Calculated properties

According to HSE06, tetragonal GaBa2O4 in I4/mmm, No. 139 has a calculated band gap of 0.00 eV.
According to optB88-vdW, Ca2OS in R-3m has an elastic constant C13 of 44.50 GPa, an elastic constant C33 of 147.6 GPa, an elastic constant C44 of 60.14 GPa, a Poisson's ratio (Hill average) of 0.234, a longitudinal speed of sound in a polycrystal of 7.084 km/s and a transverse speed of sound in a polycrystal of 4.176 km/s.
At the PBEsol level, hexagonal Sn3Au2Sc3 in P-62m, No. 189 shows a lowest optical phonon at the zone centre (negative if imaginary) of 69.69 cm⁻¹.
At the DD-PBE0 level, hexagonal ScFrSe2 in P6_3/mmc, No. 194 shows a calculated band gap of 2.40 eV.
At the LDA level, orthorhombic In4As3Sb in Pmm2, No. 25 (remark: without LO-TO splitting) shows a top optical phonon of 224 cm-1.
At the MACE-MPA-0+D3(BJ) (machine-learned potential) level, monoclinic TiZrSr2O6 in C2/m, No. 12 ((001) plane strained biaxially by -0.8%) shows a volume of 12.9 Å³/atom.
At the PBEsol level, orthorhombic Al3CuZn2Sm6 in Cmmm, No. 65 shows an energy of formation of -0.25 eV/atom.
According to r2SCAN, BaAg2Sn3 in P6/mmm has a Drude plasma energy (mean over directions) of 6.716 eV, a Drude plasma energy (in the basal plane) of 6.931 eV, a Drude plasma energy (along c) of 6.263 eV, a resistivity times mean free path, ρλ (mean over directions) of 12.55 10⁻¹⁶ Ω m², a resistivity times mean free path, ρλ (in the basal plane) of 11.91 10⁻¹⁶ Ω m² and a resistivity times mean free path, ρλ (along c) of 14.06 10⁻¹⁶ Ω m².
According to PBEsol, tetragonal HgRb2O2 in I4/mmm, No. 139 ((110) plane strained biaxially by -3%) has a lowest optical phonon at the zone centre (negative if imaginary) of 46.92 cm⁻¹, a mean lattice thermal conductivity at 300 K of 2.415 W/(m K), a lattice thermal conductivity across the c axis at 300 K of 1.999 W/(m K), a lattice thermal conductivity along the c axis at 300 K of 3.247 W/(m K) and a mean lattice thermal conductivity at 300 K with a single isotope of each element of 2.423 W/(m K).
According to PET-OMat-S (machine-learned potential), tetragonal InNi6Mo in P4/mmm, No. 123 has a lowest optical phonon at the zone centre (negative if imaginary) of 111.8 cm⁻¹.
At the HSE06+D3(BJ) level, hexagonal Te2Se in P6_3mc, No. 186 (at 3 GPa) shows a calculated band gap of 0.42 eV.
According to r2SCAN, monoclinic Al5Ag3 in P2/m, No. 10 has a calculated band gap of 0.00 eV.
At the HSE06 level, orthorhombic TaHfSi in Fmmm, No. 69 shows a density of states within about 0.2 eV of the Fermi level of 0.448 states/eV per atom.
At the PBEsol level, monoclinic MgSbSeSI in C2/m, No. 12 shows a volume of 25.4 Å³/atom.
According to BEEF-vdW, rhombohedral AgCuScNaCl6 in R3, No. 146 has a volume of 24.7 Å³/atom.
According to AM05, Hg2InAlI4 in P1 has a calculated band gap of 1.62 eV.